r2SCANh run on NbVO5 (Pnma), Ta substituting for Nb, 1 in 4 finished: calculated largest gap near E_F = 3.134 eV, calculated energy separation between the highest filled and lowest empty states = 3.134 eV